DFT results

K2PbSnBr6 [R3] | r²SCAN shifted to the HSE06 gap + spin-orbit coupling | ordinary-ray index of refraction at a wavelength of 589 nm: 2.38 | refractive index along the c axis at 589 nm: 2.34
triclinic C₁₂H₁₁CdCl₂N₅O₃ [P1̄, No. 2] | r²SCAN+rVV10 shifted to the HSE06 gap | principal refractive index at 589 nm (29° from a): 1.60 | RI at 589 nm (vibration direction 33° from b): 1.95 | refractive index at 50° from [001] at a wavelength of 589 nm: 2.30
Cs3NaRe6(CN)6Se8 [Pmn21] | r²SCAN shifted to the HSE06 gap | n (E ∥ a, λ = 589 nm): 2.52 | index of refraction along b at a wavelength of 589 nm: 2.53 | refractive index along the c axis at 589 nm: 2.51
rhombohedral PbBa₂B₆O₁₂ [R3̄, No. 148] | r²SCAN shifted to the HSE06 gap | ordinary-ray index of refraction at a wavelength of 589 nm: 1.76 | refractive index along the c axis at 589 nm: 1.68
Ca2CoPoO6 [P21/c] | r²SCAN+U shifted to the HSE06 gap | principal refractive index at 589 nm (7° from a): 2.66 | RI at 589 nm (vibration direction 13° from b): 2.70 | refractive index at 43° from [001] at a wavelength of 589 nm: 2.73
orthorhombic UCsTeO₆ [Imma, No. 74] | r²SCAN shifted to the HSE06 gap | n (E ∥ a, λ = 589 nm): 1.85 | index of refraction along b at a wavelength of 589 nm: 1.89 | refractive index along the c axis at 589 nm: 1.86
triclinic C₈H₈Cl₃N₃O₄S₂ [P1̄, No. 2] | r²SCAN+rVV10 shifted to the HSE06 gap | refractive index at 36° from [001] at a wavelength of 589 nm: 1.64 | principal refractive index at 589 nm (32° from a): 1.82 | RI at 589 nm (vibration direction 38° from b): 1.96
monoclinic DyPmK₂Se₄ [P2/m, No. 10] | r²SCAN+rVV10 shifted to the HSE06 gap | refractive index at 589 nm normal to the ab plane: 2.32 | index of refraction along b at a wavelength of 589 nm: 2.51 | n (E ∥ a, λ = 589 nm): 2.51